First-principles data

Pmc21 MgZnO$_{2}$ doped with 1.3×10^21 cm^-3 Ce on Mg sites (6.25% substitution), chemically ordered alloy, periodic neutral impurities, r2SCAN lattice of the undoped host, spin-orbit coupling neglected
functional: TASK on r2SCAN geometries
remark: not checked against measurements
majority-channel Ce d-level centroid in the conduction band, E − E$_{VBM}$: 7.02 eV
lower edge of the majority-spin Ce d band in the conduction band relative to the VBM: 6.93 eV
E$_{top}$(majority-spin Ce d, CB) − E$_{VBM}$: 7.21 eV
filling fraction of the majority-spin Ce d state in the conduction band: 0.0 %
Ce site-projected fraction of the majority-channel Ce d-like CB states: 55 %